DFT results

| crystal | system | theory | remark | direct nonradiative multiphonon electron capture cross section at T = 300 K, initial charge state +1 [cm²] |
|---|---|---|---|---|
| monoclinic hafnium oxide | Ta substitutional on Hf, total magnetization (μB): 0 for q = +1, 1 for q = 0 | r²SCAN + one-dimensional multiphonon theory with HSE06 coupling | from an extrapolated curve; near or past the s-wave limit, so it only shows fast capture; such values missed their lab check badly, and real capture can be far faster | 2.5e-13 |